At the PBEsol ΔSCF on HSE06 geometries level, a Hf atom (bonded to 7 O at 2.05 to 2.37 Å; 2.9 Å from the defect's centre; 3.1 Å into the amorphous HfO2 from the interface) at an O vacancy (charge +1; spin moment 1 μB; 1.7 Å into the amorphous HfO2 from the interface) in a stack of amorphous HfO2 on amorphous Al2O3 (remark: atoms' shifts narrowly missed their lab check; one small model of the interface; includes a wider rearrangement of the stack; the carrier is trapped on other atoms nearby; includes a move of the unpaired electrons, which photoemission may not show; the frozen core made Hf's shifts 21% too large in test molecules) shows a final-state term in ΔEB(Hf 4f), taking the interior mean of the defect-free amorphous HfO2 as zero of -0.23 eV.